When ordered Ge0.5Si0.5O2 (P21/c, No. 14) (+1% uniaxial strain along [001]) is calculated with GLLB-SC, the reciprocal of the direction-averaged inverse hole effective mass is 1.490 mₑ.
We ran GGA-PBE on Pt2Si (I4/mmm, No. 139) (+0.5% uniaxial strain along [001]) and found that its computed energy band gap is 0.00 eV.
We ran GGA-PBE on HfSiC2 (Pm, No. 6) and found that its volume per atom is 12.4 Å³ per atom.
When AlWCo6 (P-6m2, No. 187) is calculated with PET-OMat-S (machine-learned potential), the minimum optical phonon frequency ω_min at the Γ point (imaginary modes negative) is 106.9 1/cm.
In experiments on ReO3 (Pm-3m), the Poisson's ratio is 0.235 (cubic, 293 K, Hill average from single-crystal elastic constants, resonance) and the Debye temperature is 544 K (ReO3 type, single crystal, 78 K, from elastic constants). When cubic ReO3 is calculated with r2SCAN+SOC, the Hill-averaged Poisson ratio is 0.279, the isotropic aggregate VP is 7.788 km/s, the shear sound speed (polycrystalline) is 4.314 km/s and the θD from elastic constants is 606.2 K.
We ran r²SCAN on ordered Sn0.5Si0.5O2 (C2/m, No. 12) (-1% biaxial strain in the (100) plane) and found that its computed direct gap Eg,dir is 3.345 eV.
We ran GW (G₀W₀@PBE) on GaY3N4 (Pm, No. 6) and found that its computed energy band gap is 1.78 eV.
When TaVN2 (P-6) is calculated with GGA-PBEsol (remark: doubtful: it includes the strain energy of another functional's geometry), the ΔHf is -1.34 eV/atom.